{"compound": "otherwise hydrogen-covered silicon (001)-(2×1) surface with SB steps in the rebonded configuration", "system": "reaction GeH2(g) → GeH2* (addition to dangling bonds; the Ge atom bridges the two sites) at two neighbouring rebonded atoms at a step's foot (bare Si and bare Si), 4.73 nm² cell", "method": "rev-vdW-DF2//r²SCAN+rVV10", "remark": "not checked against measurements; its electronic state is in doubt; one of the step's bonds has already formed", "E_ads before reaction (negative = bound) [eV]": -1.95}
{"compound": "P solute atom in the Σ9 (221)/[1-10] symmetric tilt GB of face-centred cubic Cu", "system": "one solute atom per 0.77 nm²", "method": "RPBE", "remark": "the same calculation in r2SCAN missed its lab check", "impurity segregation energy from substitutional solution in bulk copper, energetically most favourable site (negative if bound) [eV]": -0.51}
{"compound": "process e⁻ + GaH(OH) → GaH⁻ + OH (DEA, gas phase)", "method": "ωB97M-V//ωB97X-D3(BJ)", "remark": "not checked against measurements", "minimum energy thermochemically required for the reaction at 0 K [eV]": 2.80}
{"compound": "bare MgO(100)", "system": "intact adsorbed SiH2Cl2, coverage 0.71 per nm²", "method": "r²SCAN on r²SCAN+rVV10 geometries", "remark": "a bond of the surface opens", "change in the vacuum energy level from the adsorbate-free to the adsorbate-covered surface [eV]": 0.94}
{"compound": "*C2H5 + *O → *C2H4 + *OH on Mo(110)", "method": "optB88-vdW//rev-vdW-DF2", "remark": "the same calculation in rev-vdW-DF2 missed its lab check", "activation barrier with respect to the separately adsorbed reactants [eV]": 1.31}
{"compound": "one Mn atom on a free-standing octahedral (1T) PtSe2 monolayer missing one Se atom from the upper face and a nearest Se atom from the lower face", "method": "r²SCAN+rVV10", "remark": "this method missed its lab check", "relative energy of the permeation transition state (reference: isolated atom) [eV]": -3.56, "ETS for penetration vs. bulk Mn [eV]": -0.11, "energy change from an adatom on the pristine sheet to the transition state for crossing the sheet [eV]": -1.50}
{"compound": "interstitial C at the NiAl(110)/Si-terminated 3C-SiC(111) interface", "system": "one solute atom per 1.16 nm², matched at 10:14 surface cells, rotated by 10.9°, SiC strained by 1.4% and -0.6%", "method": "RPBE", "remark": "the same calculation in r2SCAN missed its lab check; an idealized interface, with no sites tried inside the SiC; includes a transfer of charge that parted faces wouldn't have", "Rice-Wang strengthening energy per solute atom (positive = strengthening, negative = embrittling), solute remaining on the SiC surface [eV]": -0.47}
{"compound": "a free-standing (101) film of 5 cation layers cut from tetragonal (P42/nmc) ZrO2", "system": "indexed on a 3.6 × 3.6 × 5.2 Å cell, with 1 HCl taken up on each face per 45 Å² cell", "method": "r²SCAN+rVV10", "remark": "not checked against measurements", "bulk-referenced out-of-plane strain between cation planes 1 and 2 (labeled from the surface, two-face average) [%]": -0.1, "bulk-referenced out-of-plane strain between cation planes 2 and 3 (labeled from the surface, two-face average) [%]": 0.1}